Al4CuIr in I422; PBEsol (remark: doubtful: the cell and its end members may not have kept one structure); Al2Cu–Al2Ir mixing energy (I4/mcm endmembers as reference) -22.62 meV/atom